Computed values

intragranular diffusion of Hf in bulk Ru; RPBE (remark: the same calculation in r2SCAN missed its lab check); migration barrier of the Hf_Ru–V_Ru complex: 2.16 eV